Simulation summary

Crystal; Case; Functional; Remark; CTL (+2/0) relative to the m-HfO2 VBM [eV]; CTL (0/-1) relative to the m-HfO2 VBM [eV]; CTL (-1/-2) relative to the m-HfO2 VBM [eV]
V_O + 2 H near the m-HfO2(001)/a-SiO2 interface; d = 1.5 Å from interface 1 into m-HfO2; HSE06; "one site in one model; this method missed its lab check"; 3.76; 5.14; 5.50